| Formula | Space group | Case | Theory | Remark | Result |
|---|---|---|---|---|---|
| MoC | P-6m2, hexagonal | Snᵢ migration | DFT-r2SCAN | not checked against measurements | migration barrier within the (001) plane 2.93 eV; upper-bound activation energy for migration in three dimensions 4.14 eV; solution energy at the highest saddle point, relative to bulk Sn 14.56 eV |
| BN | F-43m | Sc migration by the vacancy mechanism, path: the lowest for long-range travel, on B's site, paired with a vacancy of B, charge -3 | DFT-PBEsol | not checked against measurements | diffusion barrier 4.18 eV; ΔV_m (> 0 if the migration barrier rises under compression) 0.2 Å3; strain derivative of the migration barrier for biaxial strain in the (001) plane (tensile positive), minimum over orientations -137 meV/%; strain derivative of the migration barrier for biaxial strain in the (001) plane (tensile positive), maximum over orientations 227 meV/%; lower limit over orientations of the slope of hopping barrier versus tensile strain, uniaxial loading along [110] -206 meV/%; maximum strain derivative of the migration barrier over orientations, uniaxial stress along [110] (tensile strain positive) 220 meV/% |
| diffusion of the F interstitial or interstitialcy along the (10-12) twin boundary in WC-type TaN | - | - | DFT-PBEsol | not checked against measurements; may depend on the cell's width | energy barrier to migration along [10-1-1] 4.01 eV; lowest-direction migration energy relative to bulk -1.56 eV; migration barrier in the easiest direction minus the bulk's, plus the segregation energy -4.99 eV |
| ZrN | Fm-3m, cubic | Gaᵢ migration | DFT-r2SCAN | not checked against measurements | migration barrier in all three dimensions 3.08 eV; solution energy at the highest saddle point, relative to bulk Ga 11.15 eV; true interstitial energy above the ground-state configuration on a host lattice site 2.24 eV; interstitial migration energy E_m along a path that never takes a substitutional site 0.84 eV |
| Cu | Fm-3m, cubic | Os diffusion by exchange with a vacancy, substituting for Cu, as a complex with a vacant Cu site | RPBE on r²SCAN geometries | not checked against measurements | migration barrier in all three dimensions 1.46 eV; highest transition-state energy among the impurity hops, referenced to the ground-state impurity–vacancy complex 1.46 eV; E_b(solute–vacancy), with E_b > 0 for attraction 0.04 eV |
| RuTi | Pm-3m | Cr migration by the vacancy mechanism, on Ti's site, paired with a vacancy of Ti | PBEsol on r²SCAN geometries | not checked against measurements; an upper bound; activation energies built on it missed their lab check | migration barrier in all three dimensions 2.76 eV; highest transition-state energy among the impurity hops, referenced to the ground-state impurity–vacancy complex 2.76 eV |
| W₂N | I4₁/amd, tetragonal | Niᵢ migration | RPBE on r²SCAN geometries | not checked against measurements; the host's order may not be its lowest; a lower, disordered structure isn't counted | migration barrier in all three dimensions 2.32 eV; solution energy at the highest saddle point, relative to bulk Ni 5.21 eV |
| AuAl₂ | Fm-3m, cubic | Nb diffusion by exchange with a vacancy, substituting for Al, as a complex with a vacant Al site | DFT-r2SCAN | not checked against measurements; activation energies built on it missed their lab check | migration barrier in all three dimensions 1.53 eV; highest transition-state energy among the impurity hops, referenced to the ground-state impurity–vacancy complex 1.53 eV |